Computed values

O-vacancy–F complex near the interface of non-crystalline Al2O3 on SnO(001), 1.1 Å deep in a-Al2O3, measured from interface 1 | r2SCAN+rVV10 (remark: one site in one model; shallow levels aren't counted) | stable charge across the gap of SnO: 1 e